Computed values

optB88-vdW gives Be1 Cd2 Mg1 S2 Se2 (No. 6) (remark: doubtful: it includes the strain energy of another functional's geometry) an energy of mixing from CdBeSSe and CdMgSSe in the Pmn21 structure of 16.61 meV/atom.